Simulation summary

Ca2TiReO6 (P-1) by r2SCAN meta-GGA → magnetic moment 0.00 μ_B/atom
monoclinic ZrNiCu$_2$ (C2, monoclinic) by r2SCAN meta-GGA → magnetic moment 0.00 μ_B/atom
Ca2PtP4 (P21/c) by r2SCAN meta-GGA → magnetic moment 0.00 μ_B/atom
rhombohedral Fe$_5$Be$_{19}$Al$_5$B (R3m, rhombohedral) by r2SCAN meta-GGA → magnetic moment 0.00 μ_B/atom
trigonal SrScIO$_6$ (P312, trigonal) by r2SCAN meta-GGA → magnetic moment 0.00 μ_B/atom
hexagonal Pd$_2$Si (P$\bar{6}$2m, hexagonal) by r2SCAN meta-GGA → magnetic moment 0.00 μ_B/atom
hexagonal SrCaSi (P$\bar{6}$2m, hexagonal) by LAK → magnetic moment 0.00 μ_B/atom
orthorhombic LiIn$_2$Si$_2$N$_5$ (Cmc2$_1$, orthorhombic) by r2SCAN meta-GGA → magnetic moment 0.00 μ_B/atom
rhombohedral Cu$_2$ZrO$_4$ (R$\bar{3}$m, rhombohedral) by r2SCAN meta-GGA → magnetic moment 0.00 μ_B/atom
monoclinic NiFeAl$_2$S$_5$ (Cm, monoclinic) by r2SCAN+rVV10 (remark: the magnetic order is undecided) → magnetic moment 0.03 μ_B/atom
orthorhombic SnIr$_2$O$_6$ (Pmn2$_1$, orthorhombic) by r2SCAN+rVV10 (remark: the magnetic order is undecided) → magnetic moment 0.01 μ_B/atom
monoclinic Mg$_3$Ru$_2$In$_5$ (Pm, monoclinic) by r2SCAN meta-GGA → magnetic moment 0.00 μ_B/atom